| Crystal | Symmetry | Case | Theory | Remark | Theoretical electronic band gap [eV] | observed |
|---|---|---|---|---|---|---|
| Pb2HfNbO6 | #123 | ordered, space group P4/mmm, 33% unlike pairs | r2SCAN+SOC | - | 0.00 | - |
| LaGdH2I4 | #12 | - | HSE03 | - | 3.35 | - |
| TiWNiAl5 | #3 | - | HSE06 hybrid DFT | - | 0.00 | - |
| Mg2Pb3S3Se2 | #44 | (001) biaxial strain, ε∥ = +2%, ε⊥ = 0 | HSE06 hybrid DFT | - | 1.29 | - |
| InGaNAs | #6 | - | SCAN | - | 0.00 | - |
| GeSe3 | P21/m | +1.6% biaxial strain in the (001) plane, other dimensions held | vdW-DF-C09 | doubtful: the gap is so narrow that the bands may be crossed or inverted | 0.05 | GeSe3 (amorphous): optical gap = 2.12 eV (film, evaporated, annealed at 250 C, Tauc plot) |
| Mg2Ni10As3P | #5 | (010) biaxial strain, ε∥ = +3%, ε⊥ = 0 | HSEsol | - | 0.00 | - |
| In3Al2B3P8 | #16 | +1% isotropic strain within the (010) plane | HSE06 hybrid DFT | - | 1.32 | - |
| PdGe2 | #64 | using the CoGe2 cell parameters | HSE06 hybrid DFT | - | 0.00 | - |
| Zr2Te | Cmcm | +1.5% biaxial strain in the (010) plane | r2SCAN+SOC | - | 0.00 | - |
| tin(IV) bromide (SnBr4) | #15 | under an applied pressure of 8 GPa | HSE06+D3 | - | 3.17 | - |
| Ru2Al3Ga | C2 | - | HSE06 hybrid DFT | - | 0.61 | - |